Calculated properties

GGA-PBEsol gives WCo (space group P63/mmc, hexagonal) a ρ_calc of 15.83 g/cc, a decomposition energy (negative if stable) of 47 meV/atom and a N(EF) of 0.88 per eV per atom.
r²SCAN gives BiPtS (space group P213, cubic) a ρ_calc of 11.30 g/cc, a decomposition energy (negative if stable) of 57 meV/atom, a crystal binding energy relative to isolated atoms of 4.00 eV per atom and a N(EF) of 0.47 per eV per atom.
r²SCAN+rVV10 gives CuPSe (space group Pnma, orthorhombic) a ρ_calc of 5.03 g/cc, a decomposition energy (negative if stable) of 6 meV/atom, a crystal binding energy relative to isolated atoms of 3.64 eV per atom and a N(EF) of 0.19 per eV per atom.
r²SCAN gives CeCo3Cu2 (space group P6/mmm, hexagonal) a ρ_calc of 8.61 g/cc, a decomposition energy (negative if stable) of 22 meV/atom, a crystal binding energy relative to isolated atoms of 4.39 eV per atom and a N(EF) of 0.63 per eV per atom.
When LaSi (Pnma) is measured, the density is 5.43 g/cm³ (X-ray). r²SCAN gives LaSi (lanthanum monosilicide) (space group Cmcm, orthorhombic) a ρ_calc of 5.35 g/cc, a decomposition energy (negative if stable) of -32 meV/atom, a crystal binding energy relative to isolated atoms of 5.11 eV per atom and a N(EF) of 0.46 per eV per atom.
r²SCAN+rVV10 predicts that Rb3OCl (space group Pnma, orthorhombic) has a ρ_calc of 3.59 g/cc, a decomposition energy (negative if stable) of -4 meV/atom and a crystal binding energy relative to isolated atoms of 2.93 eV per atom.
r²SCAN gives inverse spinel magnesium indium oxide (space group Imma, orthorhombic) a ρ_calc of 6.03 g/cc, a decomposition energy (negative if stable) of 33 meV/atom and a crystal binding energy relative to isolated atoms of 4.68 eV per atom.
r²SCAN predicts that Hf6Ni16Si7 (space group Fm-3m) has a ρ_calc of 10.10 g/cc, a decomposition energy (negative if stable) of -95 meV/atom, a crystal binding energy relative to isolated atoms of 5.80 eV per atom and a N(EF) of 0.50 per eV per atom.
r²SCAN predicts that CuMgO2 (space group Cmme, orthorhombic) has a ρ_calc of 5.30 g/cc, a decomposition energy (negative if stable) of 37 meV/atom and a crystal binding energy relative to isolated atoms of 4.65 eV per atom.
r²SCAN predicts that Sr3Al2O6 (tristrontium aluminate) (space group R3, rhombohedral) has a ρ_calc of 4.05 g/cc, a decomposition energy (negative if stable) of 22 meV/atom and a crystal binding energy relative to isolated atoms of 5.88 eV per atom.
Experiment gives ZnWO4 (P2/c) a density of 7.87 g/cm³. r²SCAN predicts that wolframite-type zinc tungstate has a ρ_calc of 7.91 g/cc, a decomposition energy (negative if stable) of -54 meV/atom and a crystal binding energy relative to isolated atoms of 5.61 eV per atom.
r²SCAN predicts that CaCu3Ti4O12 (calcium copper titanate) (space group Im-3, cubic) has a ρ_calc of 5.06 g/cc, a decomposition energy (negative if stable) of 11 meV/atom and a crystal binding energy relative to isolated atoms of 5.91 eV per atom.